DFT results

1. bare cobalt (0001) facet, etch step CF4(g) → CF3 (near the surface, with no covalent bond to it) + F (on 3 Co) (CF4 breaking its C-F bond), 0.84 nm² slab cell: transition-state theory on RPBE//r²SCAN+rVV10 (remark: not checked against measurements) log10 of the reaction rate per free site (s⁻¹) from the gas at 1 Torr and 25 °C -27.4, log10 of the reaction rate per free site (s⁻¹) from the gas at 1 Torr and 250 °C -14.0, log10 of the reaction rate per free site (s⁻¹) from the gas at 1 Torr and 600 °C -6.6
2. amorphous Al2O3 (7.2 F nm⁻²), ligand transfer F* + Ga(CH3)3 → CH3* + GaF(CH3)2, which hands CH3 to a top Al atom (originally bonded to 2 O and 2 F), 1.11 nm² slab cell: transition-state theory on HSE06-D3(BJ)//r²SCAN+rVV10 (remark: r2SCAN+rVV10 missed its lab check on barriers; a higher saddle may lie on the way; one patch of a glass that a learned potential made; the products lie above the transition state; the saddle may be that of another motion; the surface is metastable, as it has a lower form) log10 of the reaction rate per free site (s⁻¹) from the gas at 1 Torr and 250 °C 3.9, log10 of the reaction rate per free site (s⁻¹) from the gas at 1 Torr and 350 °C 3.2, base-10 logarithm of the forward rate constant in s⁻¹ at 150 °C, with the adsorbed state as the initial state 10.6, base-10 logarithm of the forward rate constant in s⁻¹ at 250 °C, with the adsorbed state as the initial state 11.0, base-10 logarithm of the forward rate constant in s⁻¹ at 350 °C, with the adsorbed state as the initial state 11.3
3. amorphous Ta2O5 with a surface OH concentration of 4.7 per nm², reaction O-Ti(OiPr)3* + H2O → O-Ti(OH)(OiPr)2* + iPrOH (co-reactant's ligand exchange; following O-H* + Ti(OiPr)4 → O-Ti(OiPr)3* + iPrOH; the grafted Ti is bonded to two O and one OH of the surface), in-plane supercell area 1.27 nm²: transition-state theory on r²SCAN+rVV10 (remark: this method missed its lab check on barriers; one patch of a glass that a learned potential made; the barrier may be largely the molecule's release from another site; the products lie above the transition state) log10 of the reaction rate per free site in s⁻¹ from the gas at 1 Torr and 100 °C 0.0, log10 of the reaction rate per free site in s⁻¹ from the gas at 1 Torr and 200 °C 0.4, log10 of the reaction rate per free site in s⁻¹ from the gas at 1 Torr and 300 °C 0.7, log10 of the reaction rate per free site in s⁻¹ from the gas at 1 Torr and 400 °C 0.9, base-10 logarithm of the rate constant (s⁻¹) at 100 °C, with the adsorbed state as the initial state 1.8, base-10 logarithm of the rate constant (s⁻¹) at 200 °C, with the adsorbed state as the initial state 4.0
4. bare rhodium (111) facet, etch step CF4(g) → CF3 (on 1 Rh) + F (on 3 Rh) (CF4 breaking its C-F bond), 0.99 nm² slab cell: transition-state theory on rev-vdW-DF2//r²SCAN+rVV10 (remark: not checked against measurements; its electronic state is in doubt; r2SCAN+rVV10's magnetism here may be an artefact) log10 of the reaction rate per free site (s⁻¹) from the gas at 1 Torr and 25 °C -26.4, log10 of the reaction rate per free site (s⁻¹) from the gas at 1 Torr and 250 °C -13.1, log10 of the reaction rate per free site (s⁻¹) from the gas at 1 Torr and 600 °C -5.8, base-10 logarithm of the forward rate constant in s⁻¹ at 25 °C, with the adsorbed state as the initial state -18.3